Calculated properties

formula, symmetry, method, 4d orbital population per Y atom (occupied states), occupied Y 4d band center relative to the Fermi level [eV], 4d orbital population per Rh atom (occupied states), occupied Rh 4d band center relative to the Fermi level [eV], 5d orbital population per Ir atom (occupied states), occupied Ir 5d band center relative to the Fermi level [eV]
IrRh3Y2P4, P-4m2, DFT (r2SCAN), 2.2, -3.12, 8.2, -3.78, 7.8, -3.70